First-principles data

| Formula | Case | Theory | Remark | Segregation energy from its most stable site in bulk Ir (negative if bound) (most stable site) [eV] |
|---|---|---|---|---|
| Co at the Σ3 (111)[1-10] symmetric tilt grain boundary (coherent twin) in fcc Ir | 1.3 solute atoms per nm² | DFT (PBEsol) | the same calculation in r2SCAN missed its lab check | -0.14 |